Simulation summary

According to DFT-LDA, PbCdSn₂S₄ (C2/m, #12) (-2.25% biaxial (100) strain at constant perpendicular cell length) (remark: doubtful: the gap is so narrow that the bands may be crossed or inverted) has a calculated smallest direct gap of 0.339 eV.